- Zr→Rh substitution (Zr in place of Rh) at the Σ3 (111)[1-10] symmetric tilt GB in CsCl-structure RhAl, one solute atom per 0.61 nm²: RPBE (remark: not checked against measurements) energy change on moving the solute from a substitutional site in bulk RhAl to the most stable segregation site -2.14 eV
- amorphous Ga-Zn oxide (Ga:Zn = 2:1), O atom (neighbours Ga at 1.84 Å (which has 4 O), Ga at 1.95 Å (3 O), Zn at 2.03 Å (4 O), Zn at 2.38 Å (5 O); 3.26 Å from the defect) at an O vacancy (charge 0; the missing O was bonded to 2 Ga and 1 Zn; nearest metals Ga at 1.5 Å, Ga at 1.5 Å, Zn at 2.3 Å, Ga at 2.9 Å and Ga at 3.3 Å): r2SCAN (remark: such values missed their lab check; a learned potential made the glass) oxygen-17 quadrupolar coupling C_Q -3.68 MHz, asymmetry parameter η of the electric field gradient tensor 0.81
- formation of the [MoO2(C2H2O4)(C2O4)(OH)]⁻ anion by H⁺ release from aqueous [MoO2(C2HO4)2(H2O)], ligand, in any protonation state: oxalate: r2SCAN-D4/SMD//B3LYP-D4 with no outer waters and a literature proton hydration energy (remark: the same calculation in ωB97M-V/SMD missed its lab check; the method's mean absolute error on like measurements is 4.0 log units) acidity constant pK_a at 25 °C -7.2
- the gas-phase protolysis HfCl4 + CH3CH(CH3)OH → Hf(CH3CH(CH3)O)Cl3 + HCl: transition-state theory with Eckart tunneling on ωB97M-V//ωB97X-D3(BJ) (remark: this method missed its lab check on rates) high-pressure-limit log₁₀(reaction efficiency per collision) at 100 °C -4.2, high-pressure-limit log₁₀(reaction efficiency per collision) at 200 °C -4.5, high-pressure-limit log₁₀(reaction efficiency per collision) at 300 °C -4.6, high-pressure-limit log₁₀(reaction efficiency per collision) at 400 °C -4.7